We ran ωB97M-V/C-PCM//B3LYP-D4 on Si nitride Si-N bond cleavage by F⁻ (Si(NH2)(OH)2-NH2 cluster, water as solvent) (microsolvated by 3 extra waters, 1 mol/L etchant, associative route) (remark: this method missed its lab check; in ωB97M-V/SMD it lies below a neighboring minimum, so is no barrier from that side) and found that its free energy of the third activated complex (H transfer) relative to the sum of the individual reactant free energies at 25 °C is 37.1 kJ mol⁻¹.
When the aqueous cleavage of the In-O bond of In(OH)2(H2O)-OIn(OH)2(H2O) (a cluster model of In2O3) by oxalic acid (3 added explicit waters, c(etchant) = 1 mol/L, via initial addition of the new group to the metal) is calculated with PBE0-D3(BJ)/SMD//B3LYP-D4 (remark: this method missed its lab check; no saddle was found, so a constrained structure stands in for it; includes the metal's uptake of water; the metal may hold too few waters; forms with a further bridge, which can be much lower, were left out), the G_rel of the 3rd TS (In-O bond-breaking step, T = 25 °C, zero at isolated reactants) is -81.3 kJ mol⁻¹.
We ran ωB97M-V/C-PCM//B3LYP-D4 on Ge–O bond cleavage in GeF3-OGe(OH)3 (a cluster model of GeO2) by HF in aqueous solution (microsolvated by 3 extra waters, 1 mol/L etchant, associative route) (remark: this method missed its lab check; in ωB97M-V/SMD it lies below a neighboring minimum, so is no barrier from that side) and found that its free energy of the third activated complex (H transfer) relative to the sum of the individual reactant free energies at 25 °C is -48.2 kJ mol⁻¹ and its ΔG(TS4) vs. separated reactants (H transfer, 25 °C) is -37.3 kJ mol⁻¹.
When the aqueous cleavage of the Si-N bond of Si(NH2)2F-NHSiH3 (a cluster model of silicon nitride) by H2O2 (keeping its O-O bond) (microsolvated by 3 extra waters, 1 mol/L etchant, associative route) is calculated with PBE0-D3(BJ)/SMD//B3LYP-D4 (remark: this method missed its lab check; in ωB97M-V/SMD it lies below a neighboring minimum, so is no barrier from that side), the ΔG‡ of TS3 (step with 2 H transfers) with respect to the separated reactants at 25 °C is 32.9 kJ mol⁻¹, the ΔG(TS4) vs. separated reactants (H transfer, 25 °C) is -19.4 kJ mol⁻¹ and the Gibbs energy of the sixth transition state relative to the separated reactants (H transfer, 25 °C) is -15.8 kJ/mol.
When the aqueous cleavage of the Si-O bond of Si(OH)-O at a corner of the prism Si6O9, on the edge between its two triangles, whose other corners bear H (a cluster model of SiO2) by HF2⁻ (microsolvated by 3 extra waters, 1 mol/L etchant, associative route) is calculated with r2SCAN-D4/SMD//B3LYP-D4 (remark: this method missed its lab check; in ωB97M-V/SMD it lies below a neighboring minimum, so is no barrier from that side), the Gibbs energy of the third activated complex (breaking of the Si-O bond and transfer of H) minus that of the separated reactants at 25 °C is 29.3 kJ mol⁻¹.
We ran LC-ωPBE-D3(BJ)/SMD//B3LYP-D4 on Ga–P bond cleavage in Ga(OH)2(H2O)-PH2 (a cluster model of GaP) by HBr in aqueous solution (pathway with the new ligand coordinating to the metal first, 3 additional explicit waters, preformed etchant complex at 1 mol/L) (remark: this method missed its lab check; in ωB97M-V/SMD it lies below a neighboring minimum, so is no barrier from that side; includes the metal's uptake of water; the metal may hold too few waters) and found that its G_rel of the 3rd TS (Ga-P bond-breaking step, T = 25 °C, zero at isolated reactants) is -31.6 kJ mol⁻¹.
We ran LC-ωPBE-D3(BJ)/SMD//B3LYP-D4 on the aqueous cleavage of the Si-N bond of Si(OH)2-NH in the ring Si(OH)2NH(SiH2NH)2 (a cluster model of silicon nitride) by HF with H3O⁺ (3 more waters included explicitly, 1 mol dm⁻³ etchant with its components already associated, proceeds associatively) (remark: this method missed its lab check; no saddle was found, so a constrained structure stands in for it) and found that its G_rel of the 3rd TS (Si-N bond-breaking step, T = 25 °C, zero at isolated reactants) is -15.0 kJ mol⁻¹.
We ran PBE0-D3(BJ)/SMD//B3LYP-D4 on aq. H2O2 oxidation of GeH2(OH)-SGeH3 (Ge-S bond, GeS2 cluster model) (stepwise oxidative pathway, 1 M etchant, 3 added explicit waters) (remark: this method missed its lab check; no saddle was found, so a constrained structure stands in for it) and found that its free energy of the Ge–O bond-forming transition state TS3 relative to the isolated reactants at 25 °C is -100.8 kJ mol⁻¹.
When the aqueous cleavage of the Si-O bond of Si(OSiH3)2Cl-OSiH3 (a cluster model of SiO2) by water (helped by H3PO4) (3 further explicit waters, etchant at 1 mol/L, associative path) is calculated with ωB97M-V/SMD//B3LYP-D4 (remark: this method missed its lab check; in ωB97M-V/SMD it lies below a neighboring minimum, so is no barrier from that side), the ΔG‡ of TS3 (step with 2 H transfers) with respect to the separated reactants at 25 °C is 61.9 kJ mol⁻¹ and the Gibbs free energy of the fourth transition state (Si-O bond cleavage) relative to the separated reactants at 25 °C is 56.7 kJ mol⁻¹.
When the breaking of the Si-O bond in a cluster model of SiO2, Si(OH)F2-OSiH3, on reaction with HF2⁻ in the aqueous phase (microsolvated by 3 extra waters, 1 mol/L etchant, associative route) is calculated with ωB97M-V/C-PCM//B3LYP-D4 (remark: this method missed its lab check; in ωB97M-V/SMD it lies below a neighboring minimum, so is no barrier from that side), the free energy of the third activated complex (H transfer) relative to the sum of the individual reactant free energies at 25 °C is 7.2 kJ mol⁻¹.
When the aqueous cleavage of the Si-N bond of Si(NH2)F2-NH2 (a cluster model of silicon nitride) by F⁻ (3 further explicit waters, etchant at 1 mol/L, associative path) is calculated with PBE0-D3(BJ)/SMD//B3LYP-D4 (remark: this method missed its lab check; in ωB97M-V/SMD it lies below a neighboring minimum, so is no barrier from that side), the ΔG‡ of TS3 (step with 2 H transfers) with respect to the separated reactants at 25 °C is 19.3 kJ mol⁻¹.
When Sc–N bond cleavage in Sc(OH)2(H2O)-NHSc(OH)2(H2O) (a cluster model of ScN) by H3PO4 in aqueous solution (3 added explicit waters, c(etchant) = 1 mol/L, via initial addition of the new group to the metal) is calculated with LC-ωPBE-D3(BJ)/SMD//B3LYP-D4 (remark: this method missed its lab check; no saddle was found, so a constrained structure stands in for it; includes the metal's uptake of water; the metal may hold too few waters; forms with a further bridge, which can be much lower, were left out), the G_rel of the 3rd TS (Sc-N bond-breaking step, T = 25 °C, zero at isolated reactants) is -80.1 kJ mol⁻¹.